Computed values

LaF3(0001), ligand transfer F* + SiHCl(CH3)2 → Cl* + SiHF(CH3)2, which hands Cl to a top La atom (originally bonded to 9 F), 1.33 nm² cell
functional: ωB97M-V//r²SCAN+rVV10
remark: not checked against measurements
energy of the lowest-energy bound state located relative to the separated reactants: -1.39 eV
E(separated products) − E(most strongly bound state found): 0.79 eV

fluorinated w-ZnO(10-10) (11.9 F/nm²), ligand transfer F* + Al(NMe2)3 → NMe2* + AlF(NMe2)2, which hands NMe2 to a top Zn atom (originally bonded to 4 F and 1 O), 1.34 nm² supercell
functional: HSE06-D3(BJ)//r²SCAN+rVV10
remark: not checked against measurements; its electronic state is in doubt; the surface is metastable, as it has a lower form
energy of the lowest-energy bound state located relative to the separated reactants: -3.32 eV
E(separated products) − E(most strongly bound state found): 2.24 eV

amorphous HfO2 with 6.7 F/nm², ligand transfer F* + BBr3 → Br* + BFBr2, which hands Br to a top Hf atom (originally bonded to 5 F and 1 O), 1.19 nm² supercell
functional: RPBE//r²SCAN+rVV10
remark: not checked against measurements; one patch of a glass that a learned potential made; the surface is metastable, as it has a lower form
energy of the lowest-energy bound state located relative to the separated reactants: -0.46 eV
E(separated products) − E(most strongly bound state found): 0.16 eV

amorphous SiO2 with 4.1 F per nm², ligand transfer F* + Al(C2H5)3 → C2H5* + AlF(C2H5)2, which hands C2H5 to a top Si atom (originally bonded to 3 O and 1 F), 1.45 nm² cell
functional: HSE06-D3(BJ)//r²SCAN+rVV10
remark: not checked against measurements; one patch of a glass that a learned potential made; the surface is metastable, as it has a lower form
energy of the lowest-energy bound state located relative to the separated reactants: -1.85 eV
E(separated products) − E(most strongly bound state found): 1.03 eV